[r²SCAN+SOC] (100)-oriented CGe2Pb2Sn surface (space group I-4m2), film thickness 6.2 Å (remark: doubtful: it includes the strain energy of another functional's geometry): E_surf = 0.29 J/m^2
[r²SCAN+D3(BJ)-ATM] thorium copper silicide (ThCu2Si2) (space group I4/mmm), (100) face, film thickness 6.1 Å: E_surf = 1.94 J/m^2
[PBEsol+D3(BJ)] (001)-oriented Cs3F2H surface (space group Immm), film thickness 6.4 Å (remark: doubtful: it includes the strain energy of another functional's geometry): E_surf = 0.43 J/m^2
[revPBE] AlSc2N3 (space group Immm), (001) surface, 13.9 Å film (remark: doubtful: it includes the strain energy of another functional's geometry): E_surf = 2.57 J/m^2
[GGA-PBEsol] silver arsenide (AgAs2) (space group Pnnm), (001) face, film thickness 6.8 Å (remark: doubtful: it includes the strain energy of another functional's geometry): E_surf = 0.76 J/m^2
[LDA] (11-20)-oriented AlAs2In4P3 surface (space group R3m), film thickness 4.1 Å: E_surf = 0.61 J/m^2
[PBE+D3(BJ)] beta-Si3N4 (space group P63/m), (0001) surface, 4.4 Å film (remark: doubtful: it includes the strain energy of another functional's geometry): E_surf = 3.28 J/m^2 [observed: Si3N4 (phase not stated): mean surface energy 1.8 J/m² (clean powder)]
[LDA] Sc4InN5 (space group C2/m), (100) surface, 13.8 Å film (remark: doubtful: it includes the strain energy of another functional's geometry): E_surf = 3.47 J/m^2
[r²SCAN] vanadium tungsten nitride (VWN2) (space group Imm2), (100) face, film thickness 9.8 Å: E_surf = 2.78 J/m^2
[r²SCAN] (100)-oriented ordered Zr0.5Ti0.5Si surface (space group P2_1/m), film thickness 10.3 Å: E_surf = 1.86 J/m^2
[SevenNet-0 (machine-learned potential)] CaC2-type LuC2 (space group I4/mmm), (100) surface, 5.3 Å film: E_surf = 1.02 J/m^2
[GGA-PBE] Pb3Sn2S5 (space group C2/m), (010) surface, 4.2 Å film: E_surf = 0.14 J/m^2
[MACE-MPA-0 (machine-learned potential)] CoCu3 (space group R-3m), (11-20) surface, 3.7 Å film: E_surf = 1.76 J/m^2
[GGA-PBE] NbP (space group I41md), (110) surface, 3.5 Å film: E_surf = 2.08 J/m^2
[GGA-PBE] (001)-oriented MoSi2-type AlAu2 surface (space group I4/mmm), film thickness 13.1 Å (remark: doubtful: it includes the strain energy of another functional's geometry): E_surf = 1.06 J/m^2
[MACE-MPA-0 (machine-learned potential)] (11-20)-oriented layered LiO2Ti surface (space group R-3m), film thickness 4.3 Å: E_surf = 1.42 J/m^2
[GGA-PBEsol] tantalum niobium carbide (Ta2NbC3) (space group P-3m1), (10-10) face, film thickness 5.4 Å: E_surf = 3.67 J/m^2
[PET-MAD-S 1.6 (machine-learned potential)] Hf2CN (space group P-3m1), (10-10) surface, 8.2 Å film: E_surf = 2.85 J/m^2
[TPSS] (100)-oriented Cd2S2SeZn surface (space group I-4m2), film thickness 4.1 Å (remark: doubtful: it includes the strain energy of another functional's geometry): E_surf = 0.25 J/m^2
[EAM (force field)] hcp Ru (space group P63/mmc), (10-10) surface, 9.4 Å film: E_surf = 2.93 J/m^2
[MACE-MPA-0 (machine-learned potential)] cobalt nickel silicide (CoNiSi) (space group F-43m), (110) face, film thickness 5.7 Å: E_surf = 1.51 J/m^2
[PET-OMat-S (machine-learned potential)] (11-20)-oriented BaBiHfSb surface (space group R3m), film thickness 4.4 Å: E_surf = 0.39 J/m^2
[GGA-PBEsol] (001)-oriented rock-salt hafnium(III) nitride surface (space group Fm-3m), film thickness 6.8 Å: E_surf = 1.71 J/m^2
[MACE-MPA-0 (machine-learned potential)] (010)-oriented ordered Hf0.5Zr0.5O2 surface (space group Pc), film thickness 15.0 Å: E_surf = 1.50 J/m^2